Computed values

Ni6Pt4YLa (Immm) was studied in HSE06 (remark: doubtful: this method may have relaxed the cell to another structure than the given one), where its mixing enthalpy with respect to P6/mmm YPt2Ni3 and P6/mmm LaPt2Ni3 equals 2.340 meV/atom.